At the DFT-HSE06 level, Na<sub>3</sub>BN<sub>2</sub> in I4/mmm, #139 shows a magnetic moment of 0.00 μB/atom.